Relaxed structures from a DFT study of interstitial O in a stack of amorphous Al2O3 between TiN(001) electrodes with 5.2 more O per nm²

They can include metastable forms and reference structures, such as a clean host or a free molecule. Learned potentials proposed many of the starting structures, and made any amorphous part.

A periodic cell (Al68N65O115Ti65), relaxed in r2SCAN:
313
Lattice="10.79 0 0 0 10.79 0 0.1492 -0.0123 27.499" pbc="T T T"
Ti 8.822 4.153 -0.001
N 0.971 0.54 0.126
N 5.15 1.316 0.142
N 9.308 2.176 0.12
N 2.668 2.978 0.138
N 6.803 3.819 0.127
N 0.169 4.61 0.098
Ti 2.311 5.027 0.063
N 4.323 5.463 0.085
N 8.481 6.351 0.104
Ti 10.621 6.848 0.075
Ti 8.061 8.482 0.053
N 7.626 10.459 0.13
N 1.834 7.155 0.226
N 5.942 7.955 0.18
N 10.119 8.839 0.172
N 3.493 9.614 0.195
N 8.875 4.233 2.124
N 9.708 0.1 2.187
Ti 0.98 0.534 2.219
N 3.073 0.915 2.199
Ti 5.147 1.341 2.199
N 7.217 1.746 2.187
Ti 9.3 2.135 2.203
N 0.586 2.575 2.17
Ti 2.687 2.97 2.215
N 4.732 3.397 2.216
Ti 6.775 3.795 2.203
Ti 0.173 4.604 2.187
N 2.248 5.055 2.175
Ti 4.333 5.463 2.229
N 6.388 5.894 2.15
Ti 8.45 6.32 2.185
N 10.544 6.733 2.178
Ti 1.866 7.159 2.246
N 3.902 7.551 2.212
Ti 5.929 7.974 2.21
N 8.043 8.4 2.166
Ti 10.131 8.861 2.247
N 1.414 9.236 2.212
Ti 3.49 9.639 2.227
N 5.557 10.05 2.197
Ti 7.629 10.486 2.221
Ti 9.709 0.095 4.319
N 0.995 0.503 4.319
Ti 3.079 0.91 4.341
N 5.149 1.328 4.317
Ti 7.22 1.747 4.332
N 9.297 2.16 4.309
Ti 0.584 2.578 4.335
N 2.658 2.988 4.319
N 6.804 3.819 4.316
Ti 8.881 4.24 4.299
N 0.167 4.651 4.303
Ti 2.24 5.062 4.3
N 4.317 5.475 4.333
Ti 6.393 5.887 4.305
N 8.465 6.313 4.301
Ti 10.538 6.725 4.292
N 1.826 7.141 4.334
N 5.975 7.97 4.32
Ti 8.05 8.389 4.292
N 10.125 8.808 4.334
Ti 1.408 9.217 4.323
N 3.485 9.629 4.327
Ti 5.562 10.048 4.334
N 7.637 10.465 4.322
Ti 4.736 3.397 4.352
Ti 3.898 7.557 4.354
N 9.716 0.086 6.447
Ti 0.991 0.485 6.428
Ti 5.15 1.31 6.419
Ti 9.314 2.137 6.422
Ti 2.648 2.986 6.418
Ti 6.814 3.825 6.435
Ti 0.165 4.661 6.403
Ti 4.307 5.482 6.449
Ti 8.479 6.342 6.406
N 10.532 6.73 6.441
Ti 1.796 7.142 6.433
Ti 5.996 7.978 6.413
Ti 10.119 8.817 6.447
Ti 3.479 9.624 6.419
Ti 7.657 10.449 6.42
N 3.071 0.908 6.478
N 7.229 1.738 6.465
N 0.584 2.579 6.476
N 4.73 3.399 6.483
N 8.887 4.239 6.461
N 2.234 5.062 6.464
N 6.397 5.898 6.459
N 3.903 7.554 6.484
N 8.053 8.393 6.463
N 1.406 9.214 6.458
N 5.566 10.04 6.463
N 1.03 0.503 8.486
N 5.138 1.316 8.486
N 9.318 2.16 8.473
N 2.656 2.972 8.502
N 6.822 3.813 8.48
N 0.155 4.662 8.525
N 4.317 5.485 8.503
N 8.446 6.332 8.474
N 1.806 7.127 8.46
N 6.002 7.965 8.492
N 10.105 8.818 8.497
N 3.488 9.617 8.494
N 7.648 10.465 8.52
Ti 4.681 3.336 8.648
Ti 8.903 4.227 8.646
Ti 3.913 7.582 8.647
Ti 3.066 0.878 8.692
Ti 7.243 1.688 8.668
Ti 0.602 2.575 8.684
Ti 6.464 5.945 8.68
Ti 5.549 10.03 8.746
Ti 2.189 5.087 8.752
Ti 10.495 6.74 8.811
Ti 8.023 8.45 8.82
Ti 1.415 9.19 8.804
Ti 9.778 0.1 8.888
O 7.18 1.948 10.459
O 4.854 3.614 10.495
O 8.648 4.141 10.537
O 2.506 5.169 10.523
O 6.286 5.598 10.487
O 10.302 6.848 10.538
O 3.92 7.303 10.526
O 1.557 8.988 10.514
O 5.516 9.911 10.537
O 10.02 0.136 10.571
O 3.115 0.924 10.611
O 0.563 2.627 10.597
O 7.954 8.554 10.714
Al 6.767 3.788 10.843
Al 4.415 5.525 10.788
Al 9.989 3.462 11.508
Al 1.956 1.897 11.636
Al 9.361 7.847 11.619
Al 2.631 8.082 11.553
Al 4.368 0.15 11.745
Al 6.851 9.615 11.933
Al 7.326 1.473 12.221
O 2.669 3.369 12.259
Al 1.898 4.991 12.299
O 3.574 9.382 12.332
Al 10.079 0.019 12.407
O 8.257 10.663 12.368
O 5.983 0.318 12.49
O 9.061 2.27 12.453
O 6.375 3.1 12.508
O 0.149 4.556 12.479
O 4.48 5.24 12.537
O 1.97 6.793 12.551
O 10.324 8.997 12.559
O 1.017 0.852 12.689
Al 4.49 3.32 12.725
O 8.523 6.898 12.857
O 4.027 1.483 12.96
O 6.036 8.589 13.27
Al 4.351 8.772 13.786
O 8.57 7.849 13.992
Al 9.271 2.468 14.209
Al 10.417 8.345 14.23
O 10.016 0.51 14.25
O 1.911 4.951 14.31
Al 4.789 5.64 14.328
O 8.928 4.248 14.357
Al 10.756 4.649 14.362
Al 1.932 6.857 14.448
O 3.812 7.194 14.397
O 1.453 8.64 14.419
Al 0.952 1.246 14.489
O 4.4 3.862 14.525
O 10.707 6.552 14.481
O 0.157 2.826 14.593
Al 4.023 1.058 14.688
O 6.479 6.168 14.658
Al 6.937 8.026 14.707
O 2.558 1.997 14.902
O 3.821 10.069 14.911
O 8.016 1.601 15.085
Al 2.778 3.685 15.255
Al 7.801 5.168 15.307
O 7.364 9.751 15.411
Al 8.85 10.699 15.459
Al 2.26 9.541 15.666
O 9.883 9.116 15.754
O 1.325 0.188 15.914
O 5.192 1.48 15.95
Al 6.741 2.275 16.009
O 1.529 6.843 16.228
O 6.941 3.978 16.29
Al 10.541 6.436 16.318
O 6.015 8.048 16.324
O 10.719 4.7 16.362
O 8.693 6.294 16.392
O 4.33 5.555 16.522
O 2.34 3.682 17.015
Al 6.931 9.419 17.095
Al 5.418 6.68 17.211
O 2.799 8.822 17.209
O 8.851 0.088 17.326
Al 0.603 3.622 17.524
Al 9.807 9.236 17.541
O 10.784 1.955 17.572
Al 1.315 0.699 17.662
O 3.269 0.882 17.836
O 6.935 1.906 17.767
Al 1.729 7.431 17.838
Al 5.062 1.461 17.851
Al 3.58 4.683 17.889
O 10.543 7.464 17.886
Al 8.251 6.72 18.047
O 8.153 8.493 18.011
O 0.575 9.888 18.053
O 5.666 10.202 18.116
O 4.845 3.348 18.186
Al 6.844 3.848 18.161
O 6.702 5.863 18.166
Al 4.128 9.23 18.244
Al 8.991 1.681 18.3
O 8.705 3.535 18.386
O 2.335 5.877 18.513
O 4.663 7.565 18.553
O 0.363 3.955 19.331
O 9.179 6.155 19.497
O 1.451 0.736 19.573
Al 3.183 1.026 19.639
Al 9.442 4.4 19.71
O 1.453 7.859 19.654
O 5.002 1.287 19.774
O 4.306 5.265 19.826
Al 0.952 9.796 19.806
O 3.691 9.905 19.831
O 6.606 3.787 19.917
Al 10.453 7.421 19.899
O 9.198 1.242 20.059
Al 5.257 6.877 20.141
O 9.995 9.211 20.078
O 3.046 2.78 20.195
Al 4.834 3.368 20.16
Al 2.748 6.287 20.192
Al 5.641 10.31 20.227
O 6.191 8.508 20.389
Al 1.513 3.481 20.636
Al 8.828 10.337 21.013
O 3.74 7.459 21.13
O 7.096 0.154 21.171
O 1.843 5.144 21.215
O 8.905 3.897 21.338
O 6.538 6.193 21.299
O 1.655 9.784 21.447
Al 6.898 4.379 21.546
O 10.64 6.864 21.646
Al 3.382 9.171 21.625
Al 9.636 2.118 21.66
Al 6.968 7.853 21.818
O 0.553 2.669 21.866
O 5.337 3.455 21.939
O 4.888 10.103 21.926
O 8.485 8.699 22.034
O 9.881 0.324 22.265
Al 0.926 5.769 22.543
Al 6.027 0.405 22.673
Al 0.652 10.451 22.752
Al 9.742 7.799 22.872
O 7.281 4.622 23.293
O 4.718 1.372 23.44
O 9.032 2.448 23.403
O 1.629 0.917 23.534
Al 4.497 3.32 23.544
O 2.756 3.516 23.463
O 6.409 7.743 23.514
O 0.221 8.872 23.506
O 3.042 9.431 23.483
Al 1.243 2.708 23.621
Al 9.009 4.319 23.629
O 0.134 4.574 23.612
O 1.999 6.722 23.575
O 9.005 6.447 23.719
O 4.683 5.285 23.8
O 7.329 10.633 23.791
Al 3.303 0.373 23.984
Al 6.281 5.953 23.96
Al 1.824 8.371 24.217
Al 8.529 1.07 24.428
Al 3.241 5.86 24.555
Al 6.95 9.054 24.627
O 9.718 0.248 25.45
O 0.688 2.872 25.436
O 4.875 3.31 25.404
O 9.196 4.521 25.52
Al 0.334 4.757 25.496
Al 8.747 6.473 25.506
O 3.779 7.29 25.509
O 7.448 1.81 25.601
O 6.904 6.018 25.612
O 8.231 8.294 25.607
O 5.671 9.719 25.607
O 3.255 0.76 25.667
O 2.138 5.086 25.69
O 10.628 6.553 25.744
O 1.579 9.095 25.747
Ti 4.892 3.359 27.109
Ti 9.86 0.099 27.204
Ti 3.991 7.538 27.25
Ti 7.335 1.715 27.324
Ti 0.752 2.51 27.265
Ti 5.653 9.996 27.341
Ti 3.24 0.905 27.373
Ti 6.48 5.903 27.456
Ti 1.564 9.256 27.457

A periodic cell (Al68N65O115Ti65), relaxed in r2SCAN:
313
Lattice="10.79 0 0 0 10.79 0 0.1492 -0.0123 27.499" pbc="T T T"
Ti 8.801 4.156 0.027
N 0.955 0.54 0.125
N 5.136 1.312 0.143
N 9.291 2.171 0.117
N 2.654 2.976 0.137
N 6.781 3.82 0.125
N 0.146 4.61 0.103
Ti 2.291 5.029 0.066
N 4.296 5.488 0.059
N 8.464 6.352 0.106
Ti 10.603 6.843 0.086
Ti 8.055 8.485 0.064
N 7.606 10.457 0.129
N 1.823 7.157 0.225
N 5.912 7.949 0.174
N 10.103 8.839 0.176
N 3.477 9.598 0.193
N 8.855 4.228 2.12
N 6.367 5.893 2.148
N 9.69 0.093 2.188
Ti 0.969 0.528 2.225
N 3.058 0.907 2.195
Ti 5.127 1.333 2.203
N 7.199 1.741 2.182
Ti 9.282 2.127 2.197
N 0.57 2.57 2.156
Ti 2.67 2.967 2.213
N 4.712 3.398 2.205
Ti 6.756 3.793 2.199
Ti 0.158 4.601 2.187
N 2.231 5.054 2.18
Ti 4.311 5.471 2.239
Ti 8.431 6.322 2.188
N 10.528 6.729 2.183
N 3.883 7.547 2.236
Ti 5.903 7.968 2.21
N 8.023 8.396 2.169
N 1.397 9.229 2.222
Ti 3.476 9.623 2.231
N 5.538 10.043 2.201
Ti 7.607 10.476 2.225
Ti 1.851 7.156 2.255
Ti 10.114 8.857 2.254
Ti 9.689 0.088 4.322
N 0.976 0.496 4.324
Ti 3.058 0.907 4.339
N 5.133 1.323 4.326
Ti 7.205 1.741 4.32
N 9.28 2.153 4.313
Ti 0.561 2.569 4.305
N 2.641 2.981 4.323
Ti 4.724 3.395 4.334
N 6.786 3.813 4.317
Ti 8.863 4.23 4.274
N 0.147 4.643 4.311
Ti 2.225 5.053 4.308
N 4.301 5.469 4.346
Ti 6.374 5.882 4.307
N 8.446 6.304 4.317
Ti 10.517 6.717 4.291
N 1.808 7.134 4.346
N 5.958 7.962 4.335
Ti 8.032 8.378 4.288
N 10.105 8.799 4.345
Ti 1.389 9.208 4.334
N 3.468 9.623 4.336
Ti 5.549 10.041 4.347
N 7.62 10.458 4.335
Ti 3.88 7.548 4.378
Ti 0.968 0.485 6.439
Ti 5.141 1.333 6.436
N 7.213 1.73 6.447
Ti 9.292 2.135 6.448
N 0.563 2.568 6.427
Ti 2.629 2.972 6.446
Ti 6.8 3.821 6.444
N 8.869 4.228 6.427
Ti 0.135 4.641 6.426
Ti 8.464 6.328 6.44
N 10.506 6.717 6.435
Ti 6.005 7.959 6.445
N 8.036 8.375 6.447
Ti 3.478 9.622 6.425
Ti 7.633 10.431 6.45
N 9.694 0.071 6.45
N 3.057 0.901 6.474
N 4.716 3.394 6.468
N 2.218 5.057 6.473
Ti 4.306 5.455 6.468
N 6.38 5.886 6.472
Ti 1.752 7.136 6.452
N 3.889 7.544 6.503
Ti 10.077 8.785 6.469
N 1.383 9.204 6.463
N 5.553 10.034 6.483
N 1.015 0.48 8.467
N 5.124 1.323 8.494
N 9.304 2.127 8.453
N 2.645 2.962 8.462
N 6.791 3.813 8.465
N 0.17 4.658 8.498
N 4.3 5.463 8.549
N 8.414 6.327 8.529
N 1.762 7.122 8.472
N 5.992 7.969 8.527
N 10.066 8.784 8.53
N 3.483 9.609 8.507
N 7.632 10.409 8.541
Ti 3.903 7.607 8.644
Ti 3.056 0.864 8.698
Ti 8.893 4.181 8.74
Ti 2.121 5.089 8.705
Ti 7.212 1.731 8.79
Ti 4.689 3.338 8.825
Ti 6.448 5.867 8.79
Ti 1.38 9.188 8.806
Ti 5.564 10.032 8.754
Ti 9.737 0.079 8.873
Ti 0.609 2.541 8.878
Ti 10.425 6.762 8.985
Ti 7.983 8.419 9.025
O 8.993 4.092 10.421
O 10.004 0.123 10.545
O 7.139 1.742 10.483
O 2.393 5.192 10.518
O 3.832 7.326 10.514
O 1.515 9.02 10.517
O 3.149 0.866 10.577
O 0.875 2.477 10.562
O 4.545 3.602 10.585
O 6.129 5.751 10.582
O 5.578 9.998 10.589
Al 4.26 5.533 10.705
O 10.152 6.875 10.684
O 7.851 8.468 10.916
Al 2.578 8.119 11.555
Al 4.408 0.141 11.704
Al 2.092 1.847 11.759
Al 9.014 7.503 12.013
Al 6.88 9.759 11.977
Al 9.199 4.279 12.147
Al 7.277 1.68 12.245
Al 1.715 5.029 12.222
O 8.201 5.769 12.219
O 3.585 9.382 12.322
Al 10.094 10.689 12.342
O 8.262 0.02 12.386
O 2.57 3.465 12.389
Al 6.509 5.208 12.385
O 4.632 5.333 12.511
O 1.955 6.803 12.549
O 10.276 8.907 12.528
O 5.951 0.436 12.647
O 8.848 2.544 12.565
O 6.304 3.339 12.625
Al 4.419 3.376 12.619
O 10.833 4.659 12.584
O 1.034 0.767 12.695
O 3.897 1.522 12.81
O 6.046 8.655 13.28
O 8.542 7.864 13.781
Al 4.355 8.751 13.77
O 10.008 0.538 14.242
Al 9.363 2.403 14.234
Al 10.337 8.381 14.225
O 1.855 5.011 14.338
O 6.463 5.824 14.262
O 8.992 4.263 14.354
Al 1.886 6.892 14.43
O 3.784 7.198 14.404
O 1.421 8.664 14.43
Al 0.968 1.153 14.472
O 4.256 3.854 14.466
Al 10.803 4.672 14.452
Al 4.672 5.604 14.516
O 10.664 6.595 14.495
Al 4.108 1.031 14.569
O 0.261 2.821 14.641
Al 7.111 8.279 14.635
O 2.589 1.844 14.845
O 3.851 10.058 14.889
Al 2.604 3.556 15.036
O 8.158 1.669 15.274
Al 7.805 5.164 15.276
O 7.362 9.885 15.466
Al 8.904 10.759 15.549
Al 2.289 9.534 15.663
O 9.85 9.135 15.792
O 1.303 0.144 15.935
O 5.205 1.515 15.878
Al 6.757 2.292 16.021
O 1.514 6.851 16.233
O 6.203 7.908 16.201
O 6.949 4.007 16.287
O 8.661 6.328 16.34
Al 10.52 6.486 16.313
O 10.678 4.737 16.386
O 4.453 5.603 16.418
O 2.299 3.678 16.839
Al 6.936 9.37 17.102
Al 5.519 6.681 17.245
O 2.86 8.786 17.195
O 8.918 0.097 17.413
Al 0.606 3.615 17.48
O 10.832 1.943 17.572
Al 3.552 4.646 17.636
Al 9.834 9.242 17.602
Al 1.359 0.682 17.667
O 3.258 0.936 17.825
Al 5.03 1.516 17.82
O 6.849 1.946 17.77
Al 1.765 7.414 17.839
O 10.518 7.457 17.888
Al 8.306 6.714 18.038
O 8.158 8.486 18.032
O 0.648 9.85 18.071
O 5.668 10.148 18.071
O 4.782 3.43 18.177
Al 6.88 3.838 18.166
O 6.772 5.83 18.165
Al 9.11 1.668 18.346
Al 4.152 9.201 18.271
O 8.734 3.486 18.387
O 2.501 5.861 18.462
O 4.772 7.561 18.56
O 0.397 3.947 19.285
O 9.214 6.123 19.486
O 1.473 0.75 19.583
Al 3.213 1.035 19.644
O 1.474 7.775 19.644
O 5.024 1.268 19.716
Al 9.472 4.375 19.703
Al 0.979 9.81 19.831
O 3.686 9.907 19.816
O 6.611 3.805 19.909
Al 10.469 7.405 19.917
O 4.375 5.321 20.038
O 9.275 1.237 20.097
O 10.018 9.207 20.05
O 3.082 2.783 20.227
Al 4.82 3.495 20.174
Al 2.802 6.272 20.198
Al 5.288 6.907 20.23
Al 5.675 10.345 20.229
O 6.219 8.54 20.445
Al 1.53 3.474 20.605
O 3.752 7.509 21.129
Al 8.884 10.341 21.054
O 7.139 0.173 21.18
O 1.817 5.143 21.167
O 8.936 3.87 21.322
O 6.63 6.217 21.324
Al 6.947 4.375 21.544
O 1.679 9.772 21.457
O 10.617 6.869 21.65
Al 3.404 9.199 21.641
Al 9.701 2.106 21.698
Al 7.053 7.875 21.841
O 0.609 2.698 21.885
O 5.385 3.441 21.946
O 4.878 10.197 21.903
O 8.559 8.733 22.07
O 9.972 0.308 22.293
Al 0.895 5.753 22.506
Al 6.053 0.451 22.67
Al 0.735 10.408 22.834
Al 9.81 7.822 22.934
O 7.314 4.614 23.294
O 9.049 2.434 23.41
O 1.715 0.96 23.518
O 4.748 1.411 23.471
O 2.01 6.647 23.508
O 6.432 7.773 23.511
O 3.094 9.433 23.497
Al 4.571 3.337 23.563
O 2.796 3.691 23.561
O 0.127 4.57 23.616
O 0.34 8.819 23.558
Al 1.299 2.748 23.65
Al 9.021 4.297 23.667
O 9.001 6.477 23.734
O 4.747 5.289 23.792
O 7.332 10.648 23.798
Al 6.328 5.976 23.941
Al 3.359 0.368 24.007
Al 2.038 8.248 24.328
Al 3.171 5.626 24.43
Al 8.535 1.073 24.451
Al 6.954 9.074 24.639
O 0.691 2.869 25.438
O 4.877 3.326 25.421
O 3.564 7.279 25.392
O 9.719 0.239 25.456
O 9.188 4.521 25.525
Al 0.306 4.753 25.519
Al 8.743 6.486 25.518
O 7.441 1.817 25.604
O 6.902 6.034 25.608
O 8.227 8.309 25.619
O 5.643 9.706 25.601
O 3.269 0.764 25.681
O 2.096 5.077 25.716
O 10.62 6.555 25.755
O 1.594 9.134 25.751
Ti 4.881 3.364 27.129
Ti 3.923 7.522 27.147
Ti 9.846 0.099 27.213
Ti 7.316 1.708 27.328
Ti 0.737 2.505 27.285
Ti 5.627 9.978 27.345
Ti 3.228 0.908 27.387
Ti 6.455 5.919 27.45
Ti 1.542 9.263 27.457

A periodic cell (Al68N65O115Ti65), relaxed in r2SCAN:
313
Lattice="10.79 0 0 0 10.79 0 0.1492 -0.0123 27.499" pbc="T T T"
N 0.955 0.545 0.129
N 9.289 2.178 0.135
N 2.655 2.982 0.146
N 6.78 3.827 0.145
Ti 8.801 4.16 0.055
N 0.147 4.62 0.125
Ti 2.292 5.042 0.073
N 4.292 5.504 0.063
N 8.462 6.361 0.122
Ti 10.603 6.85 0.099
Ti 8.053 8.495 0.075
N 7.602 10.465 0.142
N 5.132 1.318 0.154
N 1.828 7.166 0.23
N 5.912 7.955 0.187
N 10.103 8.848 0.184
N 3.473 9.6 0.199
N 8.856 4.24 2.142
N 9.691 0.105 2.204
Ti 0.971 0.537 2.235
N 3.058 0.918 2.207
Ti 5.125 1.342 2.215
N 7.198 1.752 2.2
Ti 9.284 2.138 2.217
N 0.572 2.581 2.175
Ti 2.672 2.978 2.224
N 4.712 3.41 2.222
Ti 6.754 3.805 2.216
Ti 0.162 4.614 2.204
N 2.233 5.066 2.194
N 6.366 5.906 2.166
Ti 8.431 6.336 2.204
N 10.53 6.742 2.198
Ti 5.899 7.981 2.222
N 8.024 8.409 2.183
N 1.398 9.24 2.231
Ti 3.473 9.631 2.239
N 5.537 10.054 2.216
Ti 7.607 10.488 2.241
Ti 4.31 5.488 2.255
Ti 1.855 7.17 2.267
N 3.884 7.56 2.261
Ti 10.119 8.87 2.266
Ti 9.691 0.106 4.339
N 0.978 0.512 4.338
N 5.135 1.339 4.342
Ti 7.206 1.76 4.338
N 9.282 2.17 4.334
Ti 0.565 2.585 4.324
N 2.644 2.996 4.341
N 6.788 3.831 4.336
Ti 8.867 4.248 4.292
N 0.151 4.658 4.333
Ti 2.228 5.066 4.324
Ti 6.376 5.901 4.328
N 8.449 6.321 4.333
Ti 10.521 6.732 4.308
Ti 8.035 8.396 4.304
N 7.622 10.476 4.35
Ti 3.058 0.922 4.355
Ti 4.726 3.41 4.35
N 4.303 5.485 4.363
N 1.811 7.148 4.361
Ti 3.881 7.563 4.395
N 5.959 7.979 4.351
N 10.108 8.816 4.358
Ti 1.392 9.224 4.351
N 3.468 9.638 4.351
Ti 5.548 10.059 4.366
N 8.873 4.25 6.45
Ti 3.481 9.638 6.444
N 9.695 0.097 6.47
Ti 0.964 0.512 6.457
N 3.06 0.919 6.488
Ti 5.145 1.355 6.455
N 7.217 1.755 6.472
Ti 9.293 2.164 6.472
N 0.568 2.588 6.451
Ti 2.637 2.992 6.469
N 4.724 3.413 6.486
Ti 6.807 3.84 6.464
Ti 0.141 4.654 6.456
N 2.224 5.07 6.495
Ti 4.311 5.468 6.488
N 6.385 5.911 6.493
Ti 8.472 6.347 6.457
N 10.512 6.735 6.457
Ti 1.76 7.144 6.471
N 3.892 7.56 6.521
Ti 6.005 7.989 6.462
N 8.038 8.4 6.463
Ti 10.079 8.811 6.478
N 1.386 9.222 6.478
N 5.556 10.059 6.509
Ti 7.636 10.46 6.461
N 0.999 0.501 8.486
N 5.131 1.347 8.516
N 9.303 2.162 8.492
N 2.669 2.98 8.492
N 6.794 3.848 8.492
N 0.177 4.672 8.536
N 8.425 6.361 8.54
N 1.776 7.126 8.485
N 5.994 8.02 8.537
N 10.065 8.819 8.538
N 3.493 9.62 8.521
N 4.319 5.469 8.569
N 7.632 10.447 8.56
Ti 3.065 0.886 8.71
Ti 2.15 5.085 8.748
Ti 3.889 7.621 8.671
Ti 7.212 1.757 8.814
Ti 8.887 4.212 8.799
Ti 6.455 5.934 8.778
Ti 1.369 9.218 8.794
Ti 5.577 10.057 8.766
Ti 9.723 0.117 8.898
Ti 0.62 2.561 8.918
Ti 4.731 3.368 8.868
Ti 10.451 6.777 8.972
Ti 8.008 8.458 9.022
O 3.088 0.762 10.549
O 7.106 1.785 10.515
O 8.907 4.179 10.484
O 3.799 7.307 10.525
O 1.461 8.993 10.494
O 9.9 0.185 10.593
O 0.943 2.508 10.591
O 2.454 5.15 10.558
O 6.134 6.041 10.574
O 4.686 3.648 10.654
O 10.219 6.916 10.673
O 5.607 10.092 10.672
Al 4.324 5.527 10.761
O 7.895 8.511 10.912
Al 2.472 8.032 11.537
Al 4.272 10.727 11.724
Al 2.182 1.837 11.772
Al 9.132 7.614 11.99
Al 6.782 9.63 12.057
Al 7.46 1.744 12.228
Al 9.14 4.388 12.225
O 8.223 5.961 12.228
Al 1.733 4.97 12.257
O 3.425 9.254 12.322
Al 6.484 6.253 12.414
Al 10.113 10.742 12.356
O 8.028 0.049 12.456
O 8.995 2.561 12.522
O 2.671 3.443 12.452
O 10.326 8.975 12.517
O 4.005 1.451 12.648
O 10.829 4.67 12.57
O 4.866 5.377 12.559
O 1.926 6.741 12.556
O 1.07 0.758 12.653
Al 4.615 3.287 12.678
O 6.283 2.726 13.049
O 6.123 8.058 13.013
O 5.449 10.38 13.2
Al 4.447 8.8 13.709
O 8.606 7.955 13.759
O 10.023 0.522 14.17
Al 9.441 2.394 14.218
Al 10.378 8.395 14.23
O 9.01 4.272 14.294
O 1.877 4.977 14.305
Al 4.298 0.787 14.421
Al 1.049 1.097 14.433
Al 10.842 4.692 14.44
O 6.572 6.029 14.399
Al 1.95 6.866 14.436
O 3.832 7.193 14.36
O 4.3 3.871 14.46
Al 4.724 5.608 14.54
O 10.672 6.597 14.498
O 1.414 8.62 14.456
O 0.355 2.8 14.606
O 2.728 1.696 14.693
Al 7.131 8.017 14.669
Al 2.624 3.43 14.862
O 3.812 9.916 14.991
O 8.222 1.661 15.249
Al 7.864 5.146 15.31
O 7.36 9.753 15.349
Al 8.863 10.712 15.462
Al 2.266 9.477 15.705
O 5.249 1.405 15.821
O 9.894 9.176 15.779
O 1.3 0.125 15.928
Al 6.746 2.288 15.871
O 6.954 3.989 16.234
O 1.577 6.754 16.235
O 6.173 7.898 16.242
O 10.656 4.741 16.345
O 8.687 6.357 16.34
Al 10.556 6.511 16.314
O 4.485 5.589 16.388
O 2.292 3.55 16.704
Al 6.95 9.384 17.044
O 8.79 0.052 17.338
Al 5.482 6.678 17.286
O 2.705 8.775 17.299
O 10.751 1.952 17.421
Al 0.608 3.596 17.394
Al 3.567 4.516 17.477
Al 1.367 0.779 17.596
Al 9.84 9.278 17.585
Al 5.107 1.369 17.749
O 6.895 1.924 17.677
O 3.26 0.884 17.806
O 10.612 7.575 17.837
Al 1.81 7.261 17.878
Al 8.272 6.718 18.038
O 8.16 8.483 18.008
O 5.618 10.152 17.96
O 4.817 3.405 18.135
Al 6.841 3.799 18.128
O 6.762 5.807 18.14
Al 9.04 1.652 18.208
Al 4.085 9.225 18.249
O 0.48 10.149 18.251
O 8.705 3.463 18.369
O 2.605 5.678 18.408
O 4.729 7.584 18.582
O 0.404 3.901 19.195
O 9.279 6.131 19.41
Al 3.262 1.086 19.608
O 1.458 1.242 19.554
Al 9.505 4.369 19.635
O 5.086 1.222 19.652
O 1.491 7.41 19.668
O 3.679 9.96 19.806
O 6.61 3.803 19.889
Al 10.53 7.449 19.922
O 9.512 1.077 20.005
Al 0.392 10.606 19.954
O 9.911 9.2 20.134
Al 4.84 3.547 20.183
O 4.391 5.333 20.156
Al 2.754 6.146 20.188
O 3.202 2.784 20.291
Al 5.206 6.942 20.279
Al 5.627 10.341 20.265
Al 1.519 3.257 20.48
O 6.193 8.558 20.487
O 1.784 4.972 21.139
O 3.666 7.537 21.123
O 7.12 0.194 21.206
O 8.933 3.795 21.238
Al 8.77 10.213 21.179
O 6.618 6.211 21.331
O 1.518 10.019 21.282
Al 6.969 4.359 21.526
Al 3.249 9.258 21.503
Al 9.685 2.097 21.698
O 10.57 6.812 21.654
O 0.592 2.643 21.872
Al 6.998 7.842 21.879
O 4.803 10.216 21.919
O 5.438 3.397 21.965
O 8.493 8.69 22.189
O 9.925 0.282 22.298
Al 0.882 5.671 22.436
Al 5.99 0.464 22.688
Al 0.737 10.393 22.849
Al 9.798 7.753 22.944
O 7.33 4.606 23.285
O 9.037 2.432 23.414
O 2.892 9.479 23.376
O 4.69 1.415 23.491
O 1.967 6.592 23.475
O 6.389 7.745 23.549
O 0.316 8.787 23.521
O 1.648 0.986 23.563
Al 1.259 2.776 23.638
Al 4.569 3.327 23.557
O 2.785 3.699 23.596
O 10.91 4.526 23.621
Al 9.014 4.293 23.722
O 4.741 5.263 23.795
O 8.995 6.429 23.773
O 7.289 10.658 23.808
Al 3.289 0.376 23.985
Al 6.321 5.945 23.952
Al 1.995 8.206 24.286
Al 3.132 5.559 24.378
Al 8.508 1.074 24.456
Al 6.941 9.062 24.641
O 3.536 7.287 25.349
O 4.878 3.318 25.432
O 9.696 0.24 25.463
O 0.686 2.878 25.465
Al 0.304 4.757 25.536
Al 8.732 6.482 25.549
O 7.432 1.827 25.618
O 9.19 4.51 25.561
O 6.895 6.013 25.625
O 8.215 8.305 25.629
O 5.631 9.689 25.614
O 3.264 0.714 25.681
O 2.091 5.087 25.729
O 1.587 9.102 25.732
O 10.614 6.554 25.771
Ti 4.877 3.369 27.136
Ti 3.908 7.527 27.096
Ti 9.841 0.109 27.22
Ti 7.313 1.717 27.344
Ti 0.739 2.515 27.296
Ti 3.226 0.908 27.382
Ti 1.54 9.268 27.438
Ti 5.624 9.98 27.354
Ti 6.448 5.929 27.466
